DFT results

Q: What does DFT (PBEsol) give for the (11-20) surface of SrMgZn [P-6m2] (9.6 Å film)?
A: The mean nearest-neighbor separation is 2.923 Å, the slab thickness between the outermost nuclei is 7.487 Å and the min. internuclear distance is 2.704 Å.